We ran ωB97X-D3(BJ) on gaseous RhCl2Br⁺ (quartet, cation of: bromodichlororhodium) (remark: a ground state's spin is unsure) and found that its Rh-Cl distance (center to ligand) is 2.128 Å, its Rh-Br distance is 2.230 Å, its Br-Rh-Cl angle is 104 degrees and its Cl-Rh-Cl angle is 153 degrees.
We ran ωB97X-D3(BJ) on the RhCl₃ + HCOOH → Rh(HCOO)Cl₂ + HCl protolysis transition state in the gas phase (on the singlet potential energy surface) and found that its Rh-Cl distance (breaking bond) is 2.47 Å, its Rh-Cl Mayer bond order (breaking bond) is 0.47, its H-O distance (breaking bond) is 1.59 Å, its H-O Mayer bond order (breaking bond) is 0.13, its Rh-O distance (forming bond) is 1.94 Å and its Rh-O Mayer bond order (forming bond) is 0.82.
When gaseous RhCl(CO)3⁺ (doublet, cation of: tricarbonylchlororhodium) is calculated with ωB97X-D3(BJ), the Rh-Cl distance is 2.261 Å, the shortest Rh-C distance (center to ligand) is 2.000 Å, the longest Rh-C distance (center to ligand) is 2.011 Å, the smallest C-Rh-C angle is 95 degrees, the largest C-Rh-C angle is 170 degrees and the smallest C-Rh-Cl angle is 85 degrees.
We ran ωB97X-D3(BJ) on the reactant-side complex (gas-phase ligand exchange, RhCl(CO)₂ + AlH₃ → RhH(CO)₂ + AlH₂Cl) (multiplicity: singlet) and found that its Rh-Cl distance (bond that the reaction breaks) is 2.32 Å, its Rh-Cl Mayer bond order (bond that the reaction breaks) is 0.92, its Al-H distance (bond that the reaction breaks) is 1.91 Å, its Al-H Mayer bond order (bond that the reaction breaks) is 0.33, its Rh-H distance (bond that the reaction forms) is 1.63 Å and its Rh-H Mayer bond order (bond that the reaction forms) is 0.63.
When the transition state of the gas-phase silylation RhCl(CO)2 + Si2Cl6 → Rh(SiCl3)(CO)2 + SiCl4 (singlet path, step 2 of 2) is calculated with ωB97X-D3(BJ), the Rh-Cl distance (bond that the reaction breaks) is 2.38 Å, the Rh-Cl Mayer bond order (bond that the reaction breaks) is 0.50, the Si-Si distance (bond that the reaction breaks) is 3.71 Å, the Si-Si Mayer bond order (bond that the reaction breaks) is 0.00, the Rh-Si distance (bond that the reaction forms) is 2.33 Å and the Rh-Si Mayer bond order (bond that the reaction forms) is 0.86.
We ran ωB97X-D3(BJ) on gaseous RhCl3⁻ (quartet, anion of: rhodium trichloride) (remark: a ground state's spin is unsure) and found that its Rh-Cl distance (center to ligand) is 2.342 Å and its Cl-Rh-Cl angle is 120 degrees.
We ran ωB97X-D3(BJ) on gaseous RhCl(CO)2⁺ (doublet, cation of: dicarbonylchlororhodium) and found that its Rh-Cl distance is 2.200 Å, its shortest Rh-C distance (center to ligand) is 1.884 Å, its longest Rh-C distance (center to ligand) is 2.026 Å, its C-Rh-C angle is 95 degrees, its smallest C-Rh-Cl angle is 90 degrees and its largest C-Rh-Cl angle is 175 degrees.
When the reactant-side complex (gas-phase protolysis, RhCl(CO)₂ + HCOOH → Rh(HCOO)(CO)₂ + HCl) (multiplicity: singlet) is calculated with ωB97X-D3(BJ), the Rh-Cl distance (bond that the reaction breaks) is 2.35 Å, the Rh-Cl Mayer bond order (bond that the reaction breaks) is 0.63, the H-O distance (bond that the reaction breaks) is 1.01 Å, the H-O Mayer bond order (bond that the reaction breaks) is 0.82, the Rh-O distance (bond that the reaction forms) is 2.14 Å and the Rh-O Mayer bond order (bond that the reaction forms) is 0.25.